monoclinic ordered Sn0.5Ge0.5Se0.25S0.5Te0.25 (Pm, monoclinic) by GW (G0W0 from PBE) → calculated band gap 0.64 eV